Computed values

According to r2SCAN+rVV10, a neutral P atom on Ge's site in Cl-covered Ge(110) (1.36 nm² surface cell) (remark: this method missed its lab check; includes the strain of a crowded layer) has a ΔE<sub>seg</sub>(L6→L1, the top layer), negative for favourable segregation of -0.37 eV, a ΔE<sub>seg</sub> from layer 6 to layer 2, negative when the atom prefers layer 2 of -0.30 eV, an E<sub>seg</sub>(6→3), negative = favourable of -0.16 eV, an energy of the atom in the fourth layer relative to the sixth layer of -0.02 eV and a segregation energy from the sixth atomic layer to the top atomic layer, with that site's Cl gone to the gas as ½ Cl2 (negative if favourable) of -0.18 eV.
At the r2SCAN + spin-orbit coupling level, CaCdPt (space group #62) (r2SCAN-optimized geometry with lattice parameters b < a < c) shows a specific Sharvin conductance, (111) plane of 0.406 ×10¹⁵ S/m².
At the DFT-PBEsol level, Mg/Si co-substituted wurtzite AlN with cation-site fractions of 16.7% Mg and 16.7% Si ((0001)-oriented film at +1% biaxial strain, single Al<sub>32</sub>Mg<sub>8</sub>Si<sub>8</sub>N<sub>48</sub> special quasirandom structure) (remark: not checked against measurements) shows an ε<sub>11</sub>^S (static, ⊥ c) of 8.85 and a static dielectric constant along c at fixed strain of 10.27.
At the DFT (r2SCAN) level, Cu located at the Σ7 (321)[-111] symmetrical tilt grain boundary in body-centred cubic Mo (substitutional at a Mo site 2.9 Å from the GB plane, one solute per 0.93 nm²) (remark: this method missed its lab check) shows a solute segregation energy, referenced to a substitutional site in bulk Mo (negative values favour segregation) of -0.23 eV.